Calculated properties

O-deficient site (V_O) with added F close to the a-HfO2/a-SiO2 interface, d_int = 5.5 Å (in a-SiO2, from interface #1); HSE06 hybrid DFT (remark: one site in one model; not checked against measurements); F binding energy relative to interstitial F 4.8 Å into a-SiO2, positive if bound, E_F at the VBM of a-HfO2 4.87 eV; E_B, positive when bound, relative to interstitial F 4.8 Å deep in amorphous SiO2, E_F at the centre of the amorphous HfO2 gap 2.10 eV; E_b (positive if bound) vs. interstitial F 4.8 Å into amorphous SiO2, E_F at the conduction band minimum of amorphous HfO2 -0.50 eV